mBEEF predicts that AgSb [Pmma] has a RI at 193 nm of 0.897 and an Im(ñ) at 193 nm of 1.911.
r²SCAN predicts that ordered In0.5Ga0.5As0.5Sb0.5 [P2221] (remark: doubtful) has a RI at 193 nm of 1.010.
r2SCAN+rVV10 predicts that Pb3SnSeSTe2 [Pm] (2 + 2 superlattice) has a RI at 193 nm of 1.064 and an Im(ñ) at 193 nm of 1.679.
r²SCAN gives Y2BiO2 [I4/mmm] a RI at 193 nm of 1.422 and an Im(ñ) at 193 nm of 1.325.
r²SCAN gives Ag2BiSb [Pmma] ((1+1) SL) a RI at 193 nm of 0.898 and an Im(ñ) at 193 nm of 1.809.